Q: What does Meep, on r2SCAN with the gap of HSE06 give for ScO2 (scandium dioxide) in C2/m?
A: The wire-grid extinction ratio at 193 nm is 9.6 dB and the wire-grid transmittance at 193 nm is 43 %.

Task: estimate the Meep, on r2SCAN result for ScRu3Al2 in P-3m1.
Answer: wire-grid extinction ratio at 193 nm 17.4 dB and wire-grid transmittance at 193 nm 30 %

Task: estimate the Meep, on r2SCAN with the gap of HSE06 result for SrGa2B2O7 in Cmcm.
Answer: wire-grid extinction ratio at 193 nm 1.6 dB and wire-grid transmittance at 193 nm 87 %

Task: estimate the Meep, on r2SCAN+U with the gap of HSE06 result for Sr2V3O9 in Cc (gap: HSE06, wavelength: 193, period: 100, width: 30, height: 127).
Answer: wire-grid extinction ratio at 193 nm 41.7 dB and wire-grid transmittance at 193 nm 34 %

Task: estimate the Meep, on r2SCAN with the gap of G0W0 from r2SCAN result for Ca3Ti2O7 in Cmcm (gap: G0W0, wavelength: 193, period: 100, width: 30, height: 150).
Answer: wire-grid extinction ratio at 193 nm 37.2 dB and wire-grid transmittance at 193 nm 24 %

Task: estimate the Meep, on r2SCAN with the gap of HSE06 result for Zn3MoN4 in Pmn21.
Answer: wire-grid extinction ratio at 193 nm 31.8 dB and wire-grid transmittance at 193 nm 25 %

Q: What does Meep, on r2SCAN give for Co3S8 in R-3?
A: The wire-grid extinction ratio at 193 nm is 23.3 dB and the wire-grid transmittance at 193 nm is 29 %.

Task: estimate the Meep, on r2SCAN result for Y5Sn3 in P63/mcm.
Answer: wire-grid extinction ratio at 193 nm 16.4 dB and wire-grid transmittance at 193 nm 31 %

Q: What does Meep, on r2SCAN+rVV10 with the gap of HSE06 give for RbCu2TaTe4 in Ama2?
A: The wire-grid extinction ratio at 193 nm is 33.6 dB and the wire-grid transmittance at 193 nm is 28 %.

Task: estimate the Meep, on r2SCAN with the gap of HSE06 result for Ag2MnGeTe4 in I-42m.
Answer: wire-grid extinction ratio at 193 nm 22.5 dB and wire-grid transmittance at 193 nm 29 %

Q: What does Meep, on r2SCAN give for ScRu2B3 in Cmcm (gap: HSE06, wavelength: 193, period: 100, width: 30, height: 150)?
A: The wire-grid extinction ratio at 193 nm is 23.9 dB and the wire-grid transmittance at 193 nm is 29 %.

Q: What does Meep, on r2SCAN+rVV10 give for InAs (indium monoarsenide) (gap: own, wavelength: 193, period: 100, width: 30, height: 150)?
A: The wire-grid extinction ratio at 193 nm is 16.1 dB and the wire-grid transmittance at 193 nm is 32 %.

Q: What does Meep, on r2SCAN give for Li3Pb in Fm-3m?
A: The wire-grid extinction ratio at 193 nm is 4.4 dB and the wire-grid transmittance at 193 nm is 23 %.

Task: estimate the Meep, on r2SCAN+U with the gap of HSE06 result for zircon gadolinium orthovanadate.
Answer: wire-grid extinction ratio at 193 nm 29.1 dB and wire-grid transmittance at 193 nm 29 %

Task: estimate the Meep, on r2SCAN+rVV10 result for Sb4Te3 in R-3m.
Answer: wire-grid extinction ratio at 193 nm 10.9 dB and wire-grid transmittance at 193 nm 23 %

Task: estimate the Meep, on r2SCAN+rVV10 result for Ba4Sn2Bi5 in P2/m.
Answer: wire-grid extinction ratio at 193 nm 10.8 dB and wire-grid transmittance at 193 nm 25 %

Q: What does Meep, on r2SCAN+rVV10 give for Zr10In3Bi3 in P-62m?
A: The wire-grid extinction ratio at 193 nm is 22.8 dB and the wire-grid transmittance at 193 nm is 31 %.

Q: What does Meep, on r2SCAN give for CoIn2Ga6 in Fm-3m?
A: The wire-grid extinction ratio at 193 nm is 4.4 dB and the wire-grid transmittance at 193 nm is 27 %.

Q: What does Meep, on r2SCAN+D4 give for 1T-titanium(IV) selenide in P-3m1?
A: The wire-grid extinction ratio at 193 nm is 9.2 dB and the wire-grid transmittance at 193 nm is 23 %.

Task: estimate the Meep, on r2SCAN result for Ba2Bi3 in Immm.
Answer: wire-grid extinction ratio at 193 nm 9.2 dB and wire-grid transmittance at 193 nm 24 %

Task: estimate the Meep, on r2SCAN+rVV10 result for Ca2Co4Ge3P in P4mm.
Answer: wire-grid extinction ratio at 193 nm 24.8 dB and wire-grid transmittance at 193 nm 28 %

Task: estimate the Meep, on r2SCAN result for Fe5Al6 in I4/mmm.
Answer: wire-grid extinction ratio at 193 nm 24.1 dB and wire-grid transmittance at 193 nm 33 %

Task: estimate the Meep, on r2SCAN with the gap of HSE06 result for GaTaBr8 in Cmcm.
Answer: wire-grid extinction ratio at 193 nm 12.1 dB and wire-grid transmittance at 193 nm 49 %

Task: estimate the Meep, on r2SCAN with the gap of HSE06 result for Ca10Al6Ge9 in R-3m.
Answer: wire-grid extinction ratio at 193 nm 12.0 dB and wire-grid transmittance at 193 nm 27 %